First-principles data

We ran vdW-DF on a (100) slab of intermetallic LaScTiIr₂ in I-4m2 (film thickness 4.3 Å) and found that its DOS near EF (about ±0.2 eV) is 0.984 states/eV per atom.

We ran LDA on the point defect Mn_Si (site 2 of 2) in 4H-silicon carbide (sublattice concentration 1/16) (remark: doubtful: it includes the strain energy of another functional's geometry) and found that its energy of substitution is 3.50 eV.

We ran r2SCAN+D3(BJ) on ordered GaSe₀.₅S₀.₅ in Cm and found that its mean interlayer spacing ⟨d⟩ is 7.936 Å.

We ran PBEsol on the point defect Seᵢ× in BaAl₄Se₇ (barium aluminum selenide) in Pc (24-atom supercell, elemental reference states) and found that its energy of formation is 1.28 eV.

When the point defect Cu_Ni in intermetallic Hf₂Ni in I4/mcm (x_Cu = 25%) is calculated with OFR2 (remark: doubtful: the average over energy may be far from the value at the Fermi level itself, and can even change the other way), the DOS near EF (about ±0.4 eV) is 1.124 states/eV per atom.

When the point defect V_Zn× (next to 1 Se and 3 Te) in HgZn₂Se₂Te in P3m1 (24-atom supercell, elemental reference states) is calculated with N12 (remark: doubtful: it includes the strain energy of another functional's geometry), the energy of formation is 2.25 eV.

We ran DD-r2SCANH on corundum-type indium sulfide and found that its theoretical max. energy gap near EF is 1.716 eV and its theoretical HOMO-LUMO gap is 1.716 eV. Experimentally, In2S3 (β, I41/amd) has a band gap of 2.0 eV (direct).

When La substituting for Nb in InNbO4 in P2/c (1 in 4) is calculated with r2SCAN+D3(BJ)-ATM, the total spin moment ms of the cell is 2 μ_B and the largest atomic spin magnetic moment is 0.394 μ_B.

When Ge substituting for P (site 3 of 4) in InAl6P4As3 in R3m (1 in 12) is calculated with HSE06 (remark: doubtful: it includes the strain energy of another functional's geometry), the energy of substitution is 2.45 eV.

When the point defect V_Al× (site 1 of 4) in InAl₂P₃ (indium aluminum phosphide) in P3m1 (48-atom supercell, elemental reference states) is calculated with PBEsol, the energy of formation is 4.63 eV.

We ran N12-SX on a (110) slab of Na₃LiWO₅ (sodium lithium tungsten oxide) in P-1 (film thickness 8.7 Å) and found that its theoretical bandgap is 4.93 eV.

When the point defect Sc_La× in intermetallic LaScAl₄ in C2/m (36-atom supercell) is calculated with SG4, the DOS near EF (about ±0.4 eV) is 0.600 states/eV per atom.